{"compound": "W3MoSe2Te6", "space_group": "No. 156", "system": "+2.4% uniaxial strain along [1-100], other dimensions held", "method": "rVV10", "remark": "without LO-TO splitting", "highest optical phonon frequency at Γ [cm-1]": 273}